Simulation summary

formula & space group & system & functional & remark & result & measured \\
\hline
PdSe & P42/m & (100) surface, ending in 2 Se over Pd & r²SCAN & - & electron work function 5.89 eV & - \\
half-Heusler NiSbSc & No. 216 & - & r²SCAN with HSE06 band edges & - & Fermi-level limit for hole doping measured upward from the top of the valence band -1.27 eV; EC − EF at the n-type dopability limit -0.84 eV & - \\
β-Ga2O3 & No. 12 & hydrogen–calcium complex (H_i–Ca_Ga) & HSE & shallow levels aren't counted & highest stable q 1 e; lowest stable charge state q_min 0 e & - \\
SrCaO2 & I41/amd & Sr on Ca's site, in the growth that favours it most & r²SCAN with HSE06 band edges & - & energy of defect formation with the Fermi level at the gap centre -0.01 eV & - \\
rhombohedral AlLaO3 & - & hydrogen hopping between interstitial positions, singly negative & HSE & this method missed its lab check & E_mig (within the (0 0 1) plane) 1.05 eV & - \\
chalcopyrite AlCuTe2 & - & neutral copper vacancy (V_Cu), under copper-rich conditions & r²SCAN+rVV10 & - & E_f (unrelaxed) 0.34 eV & - \\
Cd2MgSe4Zn & No. 82 & substitutional indium on the cadmium site (In_Cd), 2b lattice site, (x, y, z) = (0, 0, 0.5), growth limit where this defect forms most easily & r²SCAN+rVV10 with HSE06 band edges & - & charge-state +1 formation energy (EF at the VB maximum) -1.38 eV; charge-state 0 formation energy (EF at the VB maximum) 0.82 eV; charge-state -1 formation energy (EF at the VB maximum) 3.65 eV & - \\
(100) CoGaV6 surface & No. 200 & outermost layer half a plane of V, subsurface V2Co & r²SCAN & - & electron work function 4.28 eV & - \\
argyrodite Ag7PS6 & - & substitutional arsenic on the sulfur site (As_S), under growth conditions most conducive to the defect, on the 4a site at (0.23, 0.23, 0.23) & r²SCAN with HSE06 band edges & - & charge-state -1 formation energy (EF at the VB maximum) 2.03 eV & - \\
Ba3O9W2 & No. 167 & - & r²SCAN & - & distance between the nearest tungsten and oxygen atoms 1.81 angstrom; distance between the nearest barium and oxygen atoms 2.82 angstrom & - \\
Nd2O7Zr2 & No. 227 & neutral oxygen vacancy (V_O), at (0.42, 0.12, 0.12), Wyckoff 48f, μ_O at the O-rich limit & r²SCAN & - & E_f (unrelaxed) 6.77 eV; ΔM_tot (excluding 4f moments) 0.0 Bohr magnetons & - \\
(110) perovskite BaO3Sn surface & - & outermost layer half a plane of O, subsurface BaSnO & r²SCAN & - & outward shift δz of outer O atoms with respect to mid-slab -0.28 angstrom & - \\
Ta2V0.5Cr0.5O6 & No. 136 & disordered solid solution & r²SCAN+U & - & heat of formation -2.97 eV/atom & - \\
(20-1) Br2Cr surface & No. 12 & outermost layer Br, subsurface Cr & r²SCAN+U+rVV10 & - & direction-averaged surface stress (tensile positive) 0.1 N/m & - \\
Sn4Se3S & Pm & (102) surface, ending in Se over Se and 2 Sn, from the bulk band edges & HSE & - & valence band maximum below the vacuum level 5.09 eV & - \\
(101) FeO6PdTe surface & No. 102 & outermost layer O, subsurface FeO, from the bulk band edges & HSE & - & electron affinity χ 6.01 eV & - \\
(0001) C4Hf3Ta surface & No. 166 & outermost layer half a plane of Hf, subsurface C, Hf, C and Hf & r²SCAN & - & electron work function 3.00 eV & - \\
Ba6IrN & C2/m & - & r²SCAN+rVV10 & - & volume 43.8 Å³ per atom & - \\
tilasite (AsCaFMgO4) & - & substitutional manganese on the magnesium site (Mn_Mg) & r²SCAN with HSE06 band edges & - & free-to-bound emission linewidth at 300 K (electron capture in charge state +1) 0.84 eV & - \\
AuKSe & No. 63 & substitutional arsenic on the selenium site (As_Se) & r²SCAN+rVV10 with HSE06 band edges & - & number of unpaired electrons in the +1 charge state 0.00; number of unpaired electrons in the 0 charge state 1; number of unpaired electrons in the -1 charge state 0.00 & - \\
(11-20) CdS surface & No. 186 & outermost layer CdS, subsurface CdS, from the bulk band edges & HSE & - & valence band maximum below the vacuum level 6.69 eV & CdS (phase not stated): ionisation energy = 7.26 eV (photothreshold) \\
C10H8Cl2Cu2N2 & No. 14 & - & r²SCAN+rVV10 & - & single-layer thickness (outermost atoms, center to center) 4.66 angstrom; bulk interlayer spacing 5.60 angstrom; shortest interatomic distance between layers 2.63 angstrom & - \\
(110) Ir8Mn surface & No. 139 & outermost layer 3 Ir, subsurface MnIr2 & r²SCAN & - & electron work function 5.46 eV & - \\
Si & - & chromium–indium complex (Cr_i–In_Si) & r²SCAN & - & complex binding energy for In_Si′ + Cr_i^{•} ⇌ (In_Si-Cr_i)^{×} (energy released on pairing) 0.53 eV & - \\